First-principles data

BaPt (10-12) [P63/mmc, no. 194]
functional: r2SCAN+rVV10
work function: 2.51 eV